Computed values

* interstitial H near the interface of HfO2/SiO2 on Si(001), 0.2 Å into the amorphous SiO2 from interface 1, the upper (001) face of Si against SiO2, bonded to 2 Si at charge +1, bonded to 1 Si at charge -1: TASK (remark: one site in one model; its depth differs with its charge; the same calculation in HSE06 missed its lab check) ε(+1/-1) − E_VBM, Si 0.47 eV
* N on Si's site near the interface of SiO2 on Si(001), depth in Si = 2.8 Å, relative to interface 1: HSE06 (remark: one site in one model; includes a wider rearrangement of the stack; this method missed its lab check) ε(+1/0) − E_VBM, Si 0.07 eV, ε(0/-1) − E_VBM, Si 0.55 eV